r2SCAN+rVV10 run on Ba₂GaSe₄ [No. 14] finished: formation enthalpy = -1.69 eV per atom